Calculations on SbAs3Te6 (P21/m) with r2SCAN+rVV10 yield a distance to the next valence band of 0.09 eV.